Ca3Pt3Al8 [C2/m, No. 12]
functional: r2SCAN
interband part of Im ε(ω) at a photon energy of 0.5 eV: 49
interband part of Im ε(ω) at a photon energy of 0.75 eV: 44
interband part of Im ε(ω) at a photon energy of 1 eV: 41
interband part of Im ε(ω) at a photon energy of 1.25 eV: 35
interband part of Im ε(ω) at a photon energy of 1.5 eV: 31
interband part of Im ε(ω) at a photon energy of 2 eV: 22

SrMg5In6 [Cmmm, No. 65]
functional: r2SCAN
interband part of Im ε(ω) at a photon energy of 3 eV: 9.0
interband part of Im ε(ω) at a photon energy of 5 eV: 1.7

HfGa3 [I4/mmm]
functional: r2SCAN
interband part of Im ε(ω) at a photon energy of 0.5 eV: 40
interband part of Im ε(ω) at a photon energy of 0.75 eV: 25
interband part of Im ε(ω) at a photon energy of 1 eV: 27
interband part of Im ε(ω) at a photon energy of 1.25 eV: 31
interband part of Im ε(ω) at a photon energy of 1.5 eV: 29
interband part of Im ε(ω) at a photon energy of 2 eV: 36

Sc8Ge3PSe4 [R-3m, No. 166]
functional: r2SCAN
interband part of Im ε(ω) at a photon energy of 3 eV: 9.7
interband part of Im ε(ω) at a photon energy of 5 eV: 8.1

La5Ir2Zn5 [C2/m, No. 12]
functional: r2SCAN
interband part of Im ε(ω) at a photon energy of 0.5 eV: 100
interband part of Im ε(ω) at a photon energy of 0.75 eV: 59
interband part of Im ε(ω) at a photon energy of 1 eV: 44
interband part of Im ε(ω) at a photon energy of 1.25 eV: 29
interband part of Im ε(ω) at a photon energy of 1.5 eV: 19
interband part of Im ε(ω) at a photon energy of 2 eV: 12

GeAsTe2 [Pmmm, No. 47]
functional: r2SCAN+rVV10
interband part of Im ε(ω) at a photon energy of 3 eV: 6.7
interband part of Im ε(ω) at a photon energy of 5 eV: 0.94

IrPd5Al6 [Immm]
functional: r2SCAN
interband part of Im ε(ω) at a photon energy of 3 eV: 7.0
interband part of Im ε(ω) at a photon energy of 5 eV: 5.3

Ti2Co2Au [P4/mbm, No. 127]
functional: r2SCAN
interband part of Im ε(ω) at a photon energy of 0.5 eV: 87
interband part of Im ε(ω) at a photon energy of 0.75 eV: 51
interband part of Im ε(ω) at a photon energy of 1 eV: 41
interband part of Im ε(ω) at a photon energy of 1.25 eV: 31
interband part of Im ε(ω) at a photon energy of 1.5 eV: 28
interband part of Im ε(ω) at a photon energy of 2 eV: 25